Calculated properties

Q: What does r2SCAN meta-GGA give for neodymium nickel boride (NdNiB) [No. 129] (remark: 4f levels left out)?
A: The calculated band gap is 0.00 eV.